Computed values

compound, symmetry, system, theory, remark, ΔE_f [eV]
MnAu2, Pnma, "neutral He interstitial, 24-atom cell, Au-rich", GGA-PBEsol, -, 3.18
CuSbTi, "I4/mmm, no. 139", "neutral interstitial copper, 30-atom cell, from the pure elements", SevenNet-l3i5 (machine-learned potential), -, 1.03
Al4O10TiZr, "Amm2, no. 38", "neutral aluminum-site vacancy (site 1 of 2), 48-atom cell, from the pure elements", MACE-MPA-0 (machine-learned potential), -, 11.40
Cl4CuIn, "I-4, no. 82", "neutral copper-site vacancy, 30-atom cell, from the pure elements", GGA-PBEsol, -, 0.55
Co3Si, Fm-3m, "neutral Si-on-Co antisite (next to 4 Co and 4 Si), 32-atom cell, Co-rich", SevenNet-0 (machine-learned potential), -, 1.75
Co2NiRb2S4, "Fmmm, no. 69", "neutral nickel-on-cobalt antisite, 36-atom cell, from the pure elements", r²SCAN+rVV10, -, -0.20
Hf2Ni4Si4Zr, "C2/m, no. 12", "neutral silicon-site vacancy (6-fold site), 33-atom cell, from the pure elements", r2SCAN meta-GGA, doubtful: a label or description may not fit the structure that was computed, 3.60
Hf4CN3, P4/mmm, "neutral C vacancy, 32-atom cell, from the pure elements", r²SCAN+rVV10, -, 2.15
ordered Cd0.4Zn0.6S, "Cm, no. 8", "neutral sulfur-site vacancy (site 2 of 5), 30-atom cell, from the pure elements", DFT-LDA, doubtful: it includes the strain energy of another functional's geometry, 3.79
ordered InSe0.75S0.25, -, "neutral indium-site vacancy (site 8 of 8) in a sheet, 32-atom cell, from the pure elements", r²SCAN+rVV10, doubtful: it includes the strain energy of another functional's geometry, 2.82
C3Nb5W, "P3m1, no. 156", "neutral niobium-on-tungsten antisite, 36-atom cell, from the pure elements", PET-MAD-S 1.6 (machine-learned potential), -, -0.87
Au15Pt, "P-6m2, no. 187", "neutral gold-site vacancy (site 4 of 5), 32-atom cell, Au-rich", GGA-PBEsol, -, 0.58
Mn2SbTi, "Fm-3m, no. 225", "neutral manganese-site vacancy, 32-atom cell, from the pure elements", BEEF-vdW, doubtful: it includes the strain energy of another functional's geometry, -0.04
Ba2NbO6Tl, "R-3, no. 148", "neutral oxygen-site vacancy, 30-atom cell, from the pure elements", r²SCAN+D3(BJ), -, 2.54
Au3Ba2PdZn4, "P-4m2, no. 115", "neutral gold-site vacancy (5-fold site), 30-atom cell, from the pure elements", r²SCAN+SOC, doubtful: it includes the strain energy of another functional's geometry, 1.73
MoCr2, P63/mmc, "neutral Cr vacancy (12-fold site), 36-atom cell, Cr-rich", MACE-MPA-0 (machine-learned potential), -, 1.94
Co7Fe8Ni, "I4/mmm, no. 139", "neutral cobalt-site vacancy (site 2 of 4), 32-atom cell, from the pure elements", MACE-MPA-0 (machine-learned potential), -, 1.69
Ag3As2O8, "P-1, no. 2", "neutral silver-site vacancy (4-fold site), 26-atom cell, from the pure elements", r²SCAN+SOC, doubtful: it includes the strain energy of another functional's geometry, 2.29
AlBaPd2, "R-3m, no. 166", "neutral palladium-site vacancy, 52-atom cell, from the pure elements", r2SCAN meta-GGA, -, 1.45
AsIn6P5, "C2, no. 5", "neutral indium-site vacancy (site 2 of 3), 36-atom cell, from the pure elements", DFT-LDA, doubtful, 3.82
BPt3, "P222_1, no. 17", "neutral hydrogen interstitial defect, 32-atom cell, Pt-rich", r2SCAN meta-GGA, -, 0.25
AlGa4InSb6, "Pm, no. 6", "neutral indium-on-gallium antisite (site 1 of 4), 24-atom cell, from the pure elements", optPBE-vdW, doubtful: it includes the strain energy of another functional's geometry, 0.37
Ga4N3P, "Pmn2_1, no. 31", "neutral nitrogen-site vacancy (site 2 of 2), 32-atom cell, from the pure elements", r²SCAN+rVV10, doubtful: it includes the strain energy of another functional's geometry, 2.97
CGe4Sn3, "P3m1, no. 156", "neutral tin-site vacancy (site 1 of 3), 32-atom cell, from the pure elements", OFR2, doubtful: it includes the strain energy of another functional's geometry, 1.45